DFT results

| Formula | Case | Method | Remark | Ga 2p core-level shift (CLS) from the mean Ga binding energy in the pristine film [eV] |
|---|---|---|---|---|
| amorphous indium gallium oxide with an atomic In:Ga ratio of 1:5 | Ga atom (with a share of the trapped electrons; neighbours O at 1.87 and 1.92 Å; H at 1.69 Å; nearest metal Ga at 2.47 Å; 1.69 Å from the defect) at an O vacancy with one H 2.8 Å away (charge -1; as H on metal; the missing O was bonded to 3 Ga; the metals nearest to the vacant site are Ga at 1.5 Å, Ga at 1.7 Å, Ga at 2.2 Å, Ga at 3.2 Å and Ga at 3.3 Å) | r2SCAN ΔSCF | not checked against measurements; a learned potential made the glass; metals trap two of the electrons, and in HSE06 such forms are almost never as stable as charge +1; without the cell's charged background, about 0.2 eV higher per unit of positive charge | -0.46 |